Relaxed structures from a DFT study of these cases:
- the step along [-12-10] (that of faces tilted towards (0001)) on the (10-11) surface of Co (P63/mmc); unreconstructed, terrace ending in a close pair of planes, one layer high, from the vicinal (10-12) surface with terraces 5.5 Å wide
- the (10-12) surface of Co (P63/mmc); unreconstructed, terrace ending in a close pair of planes, vicinal to (10-11)

They can include metastable forms, forms that only their symmetry keeps from distorting, and reference structures, such as a clean host or a free molecule. Many lattices were held, and may come from another functional.

A slab (24 Co atoms, net moment 38.7 μB), relaxed in PBEsol:
24
Lattice="2.4539 0 0 0 5.8096 0 0 0 28.9" pbc="T T F"
Co 0 1.836 6.135
Co 1.227 3.688 6.996
Co 1.227 0.212 7.4
Co 0 2.09 8.414
Co 0 4.492 8.91
Co 1.227 0.551 9.84
Co 1.227 2.947 10.352
Co 0 4.812 11.313
Co 0 1.387 11.791
Co 1.227 3.257 12.758
Co 1.227 5.65 13.246
Co 0 1.71 14.21
Co 0 4.099 14.69
Co 1.227 0.159 15.654
Co 1.227 2.553 16.142
Co 0 4.423 17.109
Co 0 0.998 17.587
Co 1.227 2.863 18.548
Co 1.227 5.259 19.06
Co 0 1.318 19.99
Co 0 3.719 20.486
Co 1.227 5.598 21.5
Co 1.227 2.121 21.904
Co 0 3.974 22.765

A slab (8 Co atoms, net moment 13.3 μB), relaxed in PBEsol:
8
Lattice="2.4539 0 0 1.2269 4.4948 0 0 0 17.9" pbc="T T F"
Co 1.227 0.541 6.036
Co 1.227 2.937 6.312
Co 2.454 1.545 7.861
Co 2.454 3.964 8.144
Co 1.227 2.54 9.756
Co 2.454 0.464 10.039
Co 2.454 3.567 11.588
Co 1.227 1.469 11.864

A slab (10 Co atoms, net moment 16.5 μB), relaxed in PBEsol:
10
Lattice="2.4539 0 0 1.2269 4.4948 0 0 0 19.8" pbc="T T F"
Co 1.227 0.539 6.048
Co 1.227 2.937 6.327
Co 2.454 1.549 7.873
Co 2.454 3.964 8.162
Co 1.227 2.545 9.75
Co 2.454 0.469 10.05
Co 2.454 3.545 11.638
Co 1.227 1.466 11.927
Co 2.454 0.077 13.473
Co 2.454 2.476 13.752

A slab (12 Co atoms, net moment 19.6 μB), relaxed in PBEsol:
12
Lattice="2.4539 0 0 1.2269 4.4948 0 0 0 21.7" pbc="T T F"
Co 1.227 0.538 6.062
Co 1.227 2.936 6.34
Co 2.454 1.548 7.886
Co 2.454 3.964 8.175
Co 1.227 2.548 9.764
Co 2.454 0.47 10.066
Co 2.454 3.549 11.634
Co 1.227 1.471 11.936
Co 2.454 0.055 13.525
Co 2.454 2.471 13.814
Co 1.227 1.083 15.36
Co 1.227 3.481 15.638

A slab (14 Co atoms, net moment 22.8 μB), relaxed in PBEsol:
14
Lattice="2.4539 0 0 1.2269 4.4948 0 0 0 23.5" pbc="T T F"
Co 1.227 0.539 6.024
Co 1.227 2.937 6.303
Co 2.454 1.549 7.849
Co 2.454 3.964 8.139
Co 1.227 2.548 9.726
Co 2.454 0.47 10.029
Co 2.454 3.552 11.597
Co 1.227 1.471 11.903
Co 2.454 0.059 13.471
Co 2.454 2.476 13.774
Co 1.227 1.06 15.361
Co 1.227 3.475 15.651
Co 2.454 2.087 17.197
Co 2.454 4.485 17.476

A slab (16 Co atoms, net moment 25.9 μB), relaxed in PBEsol:
16
Lattice="2.4539 0 0 1.2269 4.4948 0 0 0 25.4" pbc="T T F"
Co 1.227 0.539 6.036
Co 1.227 2.937 6.314
Co 2.454 1.549 7.861
Co 2.454 3.965 8.15
Co 1.227 2.549 9.738
Co 2.454 0.471 10.042
Co 2.454 3.553 11.609
Co 1.227 1.472 11.916
Co 2.454 0.062 13.484
Co 2.454 2.475 13.791
Co 1.227 1.063 15.358
Co 1.227 3.48 15.662
Co 2.454 2.064 17.25
Co 2.454 4.479 17.539
Co 1.227 3.092 19.086
Co 2.454 0.995 19.364

A slab (18 Co atoms, net moment 29.1 μB), relaxed in PBEsol:
18
Lattice="2.4539 0 0 1.2269 4.4948 0 0 0 27.3" pbc="T T F"
Co 1.227 0.539 6.048
Co 1.227 2.937 6.327
Co 2.454 1.549 7.873
Co 2.454 3.965 8.163
Co 1.227 2.548 9.751
Co 2.454 0.471 10.055
Co 2.454 3.554 11.621
Co 1.227 1.472 11.93
Co 2.454 0.062 13.496
Co 2.454 2.476 13.804
Co 1.227 1.067 15.37
Co 1.227 3.48 15.679
Co 2.454 2.068 17.245
Co 2.454 4.485 17.549
Co 1.227 3.068 19.137
Co 2.454 0.99 19.427
Co 2.454 4.096 20.973
Co 1.227 1.999 21.252

A slab (20 Co atoms, net moment 32.3 μB), relaxed in PBEsol:
20
Lattice="2.4539 0 0 1.2269 4.4948 0 0 0 29.2" pbc="T T F"
Co 1.227 0.539 6.062
Co 1.227 2.937 6.341
Co 2.454 1.549 7.887
Co 2.454 3.965 8.177
Co 1.227 2.549 9.764
Co 2.454 0.472 10.068
Co 2.454 3.554 11.634
Co 1.227 1.473 11.943
Co 2.454 0.063 13.508
Co 2.454 2.477 13.818
Co 1.227 1.067 15.382
Co 1.227 3.481 15.692
Co 2.454 2.071 17.257
Co 2.454 4.484 17.566
Co 1.227 3.072 19.132
Co 2.454 0.994 19.436
Co 2.454 4.073 21.023
Co 1.227 1.994 21.313
Co 2.454 0.606 22.859
Co 2.454 3.004 23.138

A slab (22 Co atoms, net moment 35.4 μB), relaxed in PBEsol:
22
Lattice="2.4539 0 0 1.2269 4.4948 0 0 0 31" pbc="T T F"
Co 1.227 0.539 6.024
Co 1.227 2.937 6.303
Co 2.454 1.549 7.849
Co 2.454 3.965 8.139
Co 1.227 2.548 9.726
Co 2.454 0.47 10.03
Co 2.454 3.553 11.597
Co 1.227 1.472 11.905
Co 2.454 0.062 13.471
Co 2.454 2.476 13.781
Co 1.227 1.067 15.345
Co 1.227 3.481 15.655
Co 2.454 2.072 17.219
Co 2.454 4.486 17.529
Co 1.227 3.076 19.095
Co 2.454 0.995 19.403
Co 2.454 4.078 20.97
Co 1.227 2 21.274
Co 2.454 0.583 22.861
Co 2.454 2.999 23.151
Co 1.227 1.611 24.697
Co 1.227 4.009 24.976

A slab (24 Co atoms, net moment 38.6 μB), relaxed in PBEsol:
24
Lattice="2.4539 0 0 1.2269 4.4948 0 0 0 32.9" pbc="T T F"
Co 1.227 0.54 6.038
Co 1.227 2.938 6.316
Co 2.454 1.549 7.862
Co 2.454 3.964 8.152
Co 1.227 2.547 9.739
Co 2.454 0.47 10.043
Co 2.454 3.552 11.61
Co 1.227 1.471 11.918
Co 2.454 0.062 13.484
Co 2.454 2.476 13.793
Co 1.227 1.067 15.357
Co 1.227 3.481 15.668
Co 2.454 2.072 17.232
Co 2.454 4.486 17.543
Co 1.227 3.076 19.107
Co 2.454 0.996 19.416
Co 2.454 4.082 20.982
Co 1.227 2 21.29
Co 2.454 0.588 22.857
Co 2.454 3.005 23.161
Co 1.227 1.588 24.748
Co 1.227 4.004 25.038
Co 2.454 2.615 26.584
Co 1.227 0.518 26.862

A slab (26 Co atoms, net moment 41.7 μB), relaxed in PBEsol:
26
Lattice="2.4539 0 0 1.2269 4.4948 0 0 0 34.8" pbc="T T F"
Co 1.227 0.539 6.051
Co 1.227 2.937 6.331
Co 2.454 1.549 7.876
Co 2.454 3.965 8.166
Co 1.227 2.548 9.753
Co 2.454 0.471 10.057
Co 2.454 3.553 11.623
Co 1.227 1.472 11.932
Co 2.454 0.063 13.497
Co 2.454 2.477 13.807
Co 1.227 1.067 15.371
Co 1.227 3.481 15.681
Co 2.454 2.072 17.245
Co 2.454 4.486 17.555
Co 1.227 3.076 19.119
Co 2.454 0.995 19.429
Co 2.454 4.081 20.993
Co 1.227 2 21.303
Co 2.454 0.59 22.868
Co 2.454 3.004 23.177
Co 1.227 1.592 24.743
Co 1.227 4.009 25.047
Co 2.454 2.593 26.634
Co 1.227 0.514 26.924
Co 1.227 3.62 28.469
Co 2.454 1.523 28.749

A slab (28 Co atoms, net moment 44.9 μB), relaxed in PBEsol:
28
Lattice="2.4539 0 0 1.2269 4.4948 0 0 0 36.7" pbc="T T F"
Co 1.227 0.54 6.064
Co 1.227 2.938 6.344
Co 2.454 1.549 7.889
Co 2.454 3.964 8.18
Co 1.227 2.547 9.766
Co 2.454 0.47 10.071
Co 2.454 3.552 11.637
Co 1.227 1.471 11.946
Co 2.454 0.062 13.511
Co 2.454 2.476 13.821
Co 1.227 1.067 15.384
Co 1.227 3.481 15.695
Co 2.454 2.072 17.258
Co 2.454 4.486 17.569
Co 1.227 3.076 19.131
Co 2.454 0.996 19.442
Co 2.454 4.081 21.005
Co 1.227 2 21.316
Co 2.454 0.591 22.879
Co 2.454 3.005 23.189
Co 1.227 1.596 24.754
Co 1.227 4.01 25.063
Co 2.454 2.598 26.629
Co 1.227 0.52 26.934
Co 1.227 3.598 28.52
Co 2.454 1.519 28.811
Co 1.227 0.129 30.356
Co 1.227 2.527 30.636

A slab (16 Co atoms, net moment 26 μB), relaxed in PBEsol:
16
Lattice="2.4539 0 0 0 5.8096 0 0 0 23.1" pbc="T T F"
Co 0 4.559 6.139
Co 1.227 0.599 7.001
Co 1.227 2.937 7.408
Co 0 4.813 8.42
Co 0 1.402 8.912
Co 1.227 3.263 9.841
Co 1.227 5.664 10.353
Co 0 1.716 11.319
Co 0 4.094 11.781
Co 1.227 0.145 12.747
Co 1.227 2.547 13.259
Co 0 4.408 14.188
Co 0 0.997 14.68
Co 1.227 2.873 15.692
Co 1.227 5.211 16.099
Co 0 1.251 16.961

A slab (24 Co atoms, net moment 38.7 μB), relaxed in PBEsol:
24
Lattice="2.4539 0 0 0 5.8096 0 0 0 28.4" pbc="T T F"
Co 1.84 1.593 6.086
Co 1.84 3.938 6.512
Co 0.613 -0.001 7.39
Co 0.613 2.389 7.925
Co 1.84 4.263 8.866
Co 1.84 0.823 9.359
Co 0.613 2.704 10.335
Co 0.613 5.083 10.819
Co 1.84 1.14 11.779
Co 1.84 3.525 12.268
Co 0.613 5.396 13.229
Co 0.613 1.97 13.714
Co 1.84 3.84 14.686
Co 1.84 0.414 15.171
Co 0.613 2.284 16.132
Co 0.613 4.67 16.621
Co 1.84 0.726 17.581
Co 1.84 3.106 18.065
Co 0.613 4.987 19.041
Co 0.613 1.547 19.534
Co 1.84 3.421 20.475
Co 1.84 0.001 21.01
Co 0.613 1.872 21.888
Co 0.613 4.216 22.314

A slab (16 Co atoms, net moment 26.1 μB), relaxed in PBEsol:
16
Lattice="2.4539 0 0 0 5.8096 0 0 0 22.6" pbc="T T F"
Co 1.84 4.297 6.09
Co 1.84 0.829 6.514
Co 0.613 2.702 7.402
Co 0.613 5.089 7.929
Co 1.84 1.157 8.87
Co 1.84 3.522 9.367
Co 0.613 5.405 10.334
Co 0.613 1.973 10.822
Co 1.84 3.836 11.778
Co 1.84 0.405 12.266
Co 0.613 2.288 13.233
Co 0.613 4.652 13.73
Co 1.84 0.72 14.671
Co 1.84 3.107 15.198
Co 0.613 4.98 16.086
Co 0.613 1.512 16.51
